- the gas-phase reaction In(iPr-amd)3 + H2O → In(OH)(iPr-amd)2 + HiPr-amd, iPr-amd: N,N'-diisopropylacetamidinato: ωB97M(2)//PBE0-D3(BJ) (remark: not checked against measurements) reaction enthalpy change, ΔH_rxn (298 K) 49.1 kJ mol⁻¹
- the gas-phase abstraction Cu(dmap)2 + H → Cu(CH3N(CH3)CHCH(CH3)O)(dmap) + H2, dmap: 1-dimethylamino-2-propoxide: PBE0-D3(BJ)//ωB97X-D3(BJ) (remark: the same calculation in ωB97M-V missed its lab check on transition metals' reaction enthalpies) enthalpy change from reactants to products at 298 K -77.0 kJ mol⁻¹
- gas-phase reaction RuF5 + SiH4 → RuHF4 + SiH3F: ωB97M-V//PBE0-D3(BJ) (remark: not checked against measurements) reaction enthalpy change, ΔH_rxn (298 K) -205.8 kJ mol⁻¹, reaction Gibbs energy, Δ_rG, at T = 298 K and p = 1 bar -210 kJ mol⁻¹, reaction Gibbs energy, Δ_rG, at T = 500 K and p = 1 bar -213 kJ mol⁻¹, reaction Gibbs energy, Δ_rG, at T = 700 K and p = 1 bar -216 kJ mol⁻¹
- gas-phase reaction SiH3N(CH3)2 → SiH3NCH3 + CH3: CCSD(T)//PBE0-D3(BJ) (remark: not checked against measurements) molar enthalpy of reaction at 298 K 354.9 kJ mol⁻¹
- oxidative addition IrCl3(g) + NH3(g) → IrH(NH2)Cl3(g): CCSD(T)//ωB97X-D3(BJ) (remark: the same calculation in ωB97M-V missed its lab check on transition metals' reaction enthalpies; a ground state's spin is unsure; strong spin-orbit coupling is left out) enthalpy change from reactants to products at 298 K -64.7 kJ mol⁻¹
- gas-phase reaction La(NiPr2)3 → La(NHiPr)(NiPr2)2 + propene: ωB97M-V//PBE0-D3(BJ) (remark: not checked against measurements) reaction enthalpy change, ΔH_rxn (298 K) 82.1 kJ mol⁻¹, reaction Gibbs energy, Δ_rG, at T = 298 K and p = 1 bar 24 kJ mol⁻¹, reaction Gibbs energy, Δ_rG, at T = 500 K and p = 1 bar -18 kJ mol⁻¹, reaction Gibbs energy, Δ_rG, at T = 700 K and p = 1 bar -59 kJ mol⁻¹
- gas-phase reaction AlH2Me → AlH + CH4: ωB97M-V//PBE0-D3(BJ) (remark: not checked against measurements) reaction enthalpy change, ΔH_rxn (298 K) 107.8 kJ mol⁻¹, reaction Gibbs energy, Δ_rG, at T = 298 K and p = 1 bar 75 kJ mol⁻¹, reaction Gibbs energy, Δ_rG, at T = 500 K and p = 1 bar 51 kJ mol⁻¹, reaction Gibbs energy, Δ_rG, at T = 700 K and p = 1 bar 29 kJ mol⁻¹
- gas-phase reaction Ti(tBu)4 → TiH(tBu)3 + Me2C=CH2: ωB97M-V//PBE0-D3(BJ) (remark: not checked against measurements) reaction enthalpy change, ΔH_rxn (298 K) 92.5 kJ mol⁻¹, reaction Gibbs energy, Δ_rG, at T = 298 K and p = 1 bar 28 kJ mol⁻¹, reaction Gibbs energy, Δ_rG, at T = 500 K and p = 1 bar -14 kJ mol⁻¹, reaction Gibbs energy, Δ_rG, at T = 700 K and p = 1 bar -54 kJ mol⁻¹